DFT results

Ta5Fe4Ru (P4/mmm) by r²SCAN => plasma frequency 4.23 eV, rms Fermi velocity 4.18 ×10⁵ m/s, resistivity times mean free path 12.2 ×10⁻¹⁶ Ω m², lowest plasma frequency 3.27 eV, highest plasma frequency 4.64 eV, resistivity times mean free path along best axis 10.2 ×10⁻¹⁶ Ω m²
Sc₃Au₄Zn₂ (Amm2, No. 38) by r²SCAN => absorption of a small sphere in water (400 to 700 nm) 20 μm²/μm³, absorption of a small sphere in water (700 to 1350 nm) 5.5 μm²/μm³
ZrZnSi (P6̄m2, No. 187) by r²SCAN => absorption of a small sphere in water (400 to 700 nm) 12 μm²/μm³, absorption of a small sphere in water (700 to 1350 nm) 5.0 μm²/μm³
Ba₂NiCu (R3m, No. 160) by r2SCAN+rVV10 => quadrupole coupling size (Cu) 31.2 MHz, highest NQR line (Cu) 15.6 MHz
Rb₃K₃CrBr₈ (C2/m, No. 12) by HSE => calculated least direct gap 3.07 eV
Sn₆Te₃Se₂S (C2/m, No. 12) by r2SCAN+rVV10 => energy of formation -0.35 eV/atom
Tm5NiPb3 (P63/mcm) by r²SCAN => electrons per atom (filled shells, Pb 6p) 3.1, band centre from the Fermi level (filled shells, Pb 6p) -2.36 eV
NiCu (Pmmn, No. 59) by r²SCAN => mean Bader charge (Ni) -0.04 e, mean Bader charge (Cu) 0.04 e
Cu₂InGaTe₂Se₂ (C2, No. 5) by r2SCAN+rVV10 => band centre from the valence band top (filled shells, Ga 4s) -7.58 eV, electrons per atom (filled shells, Ga 4p) 1.8, electrons per atom (filled shells, Te 5s) 1.7, band centre from the valence band top (filled shells, Te 5s) -11.75 eV, electrons per atom (filled shells, Te 5p) 4.4, band centre from the valence band top (filled shells, Te 5p) -3.29 eV
Y2Ru3Si5 (P4/mnc) by r²SCAN => mean Bader charge (Y) 1.68 e, mean Bader charge (Ru) -1.03 e, mean Bader charge (Si) -0.06 e
YNiGa₆ (P4/mmm, No. 123) by r²SCAN => plasma frequency 5.15 eV, rms Fermi velocity 8.76 ×10⁵ m/s, resistivity times mean free path 17.6 ×10⁻¹⁶ Ω m², lowest plasma frequency 3.85 eV, highest plasma frequency 5.69 eV, resistivity times mean free path along best axis 14.9 ×10⁻¹⁶ Ω m²
γ-Na₂UF₆ by r2SCAN+U shifted to the HSE06 gap => onset of direct absorption at 1 per μm 4.88 eV, calculated onset above band gap 1.25 eV, onset of direct absorption at 10 per μm 6.90 eV, direct absorption at 589 nm 0.00 per μm, efficiency of an ideal solar cell 0.5 μm thick by direct absorption 0.0 %
Na₂PdSe₂ (Cmc2₁, No. 36) by r²SCAN => hole mass (along c) 1.2 m_e, hole mass (along a) 1.7 m_e, hole mass (along b) 1.9 m_e
NaLiBa2Cl6 (P21/c) by HSE => calculated least direct gap 7.06 eV, calculated band gap with spin-orbit coupling 7.04 eV
La6NTe5 (C2/m) by r2SCAN+rVV10 => colour CIELAB (L*) 51, colour CIELAB (a*) -3, colour CIELAB (b*) -11, colour CIELAB (C*) 12
Mg₅AgIn₈ (I4̄, No. 82) by r²SCAN => mean Bader charge (Mg) 1.42 e, mean Bader charge (Ag) -0.36 e, mean Bader charge (In) -0.84 e
C₁₂H₁₂CuN₂O₆S (C2/c, No. 15) by r2SCAN+rVV10 shifted to the HSE06 gap => refractive index at 589 nm (perpendicular to the ab plane) 1.54, refractive index at 589 nm (along b) 1.88, refractive index at 589 nm (along a) 2.00
CsUNb₂O₈ (P3̄m1, No. 164) by r2SCAN+U => calculated least direct gap 2.45 eV, calculated band gap with spin-orbit coupling 2.10 eV
Mg₂Zr₃Pd₃ (P6₃/mcm, No. 193) by r²SCAN => width of hyperbolic range 0.00 eV, mean interband ε2 from 800 to 2500 nm 44
AgCrS₂ (P6₃/mmc, No. 194) by r²SCAN => mean Bader charge (Ag) 0.35 e, mean Bader charge (Cr) 1.42 e, mean Bader charge (S) -0.88 e
CsRe₃Se₄Br₂ (P2₁/c, No. 14) by r2SCAN+rVV10 => mean Bader basin volume (Cs) 38.5 Å³, mean Bader basin volume (Re) 14.1 Å³, mean Bader basin volume (Se) 29.9 Å³, mean Bader basin volume (Br) 37.2 Å³
D023 Pd₃Tl by r²SCAN => mean Bader charge (Pd) -0.15 e, mean Bader charge (Tl) 0.45 e
SrLaAl₃O₇ (Cmm2, No. 35) by r²SCAN => elastic constant (C11) 207 GPa, elastic constant (C12) 71.7 GPa, elastic constant (C13) 66.3 GPa, elastic constant (C22) 241 GPa, elastic constant (C23) 79.9 GPa, elastic constant (C33) 191 GPa
Rb₂PuO₂Br₄ (C2/m, No. 12) by r2SCAN+U => site moments (Pu) 1.63 μB, site moments (O) -0.11 μB
MgPtZn (Cmcm, No. 63) by r²SCAN => elastic constant (C44) 28.3 GPa, elastic constant (C55) 57.6 GPa, elastic constant (C66) 36.7 GPa
La₂ScPt₃Ge₄ (P4̄m2, No. 115) by r²SCAN => absorption of a small sphere in water (400 to 700 nm) 16 μm²/μm³, absorption of a small sphere in water (700 to 1350 nm) 6.7 μm²/μm³
Mg₂ZrNb₃N₆ (C2/m, No. 12) by r²SCAN => field gradient Vzz (Mg) -0.24 ×10²¹ V/m², field gradient's asymmetry (Mg) 0.14, quadrupole coupling size (Mg) 1.18 MHz, highest NQR line (Mg) 0.352 MHz, field gradient Vzz (Zr) 2.50 ×10²¹ V/m², field gradient's asymmetry (Zr) 0.56
Ba₃Mg₄Si₄ (Immm, No. 71) by r²SCAN => interband ε2 (0.5 eV) 1.7, interband ε2 (0.75 eV) 4.1, interband ε2 (1 eV) 4.7, interband ε2 (1.25 eV) 7.9, interband ε2 (1.5 eV) 13, interband ε2 (2 eV) 22
CoSn₈ (P6̄2m, No. 189) by r²SCAN => elastic constant (C11) 59.1 GPa, elastic constant (C12) 48.3 GPa, elastic constant (C13) 40.2 GPa, elastic constant (C33) 78.2 GPa, elastic constant (C44) 10.5 GPa
Fe9Al15O32 (C2) by HSE => calculated band gap 1.82 eV
Tm2O2Se (P-3m1) by r²SCAN => nearest neighbours (Tm–O) 2.23 Å, nearest neighbours (Tm–Se) 2.92 Å
Tl₂RhF₈ (C2/m, No. 12) by r²SCAN => reflectance (450 nm) 11 %, reflectance (550 nm) 15 %, reflectance (633 nm) 15 %, reflectance (650 nm) 15 %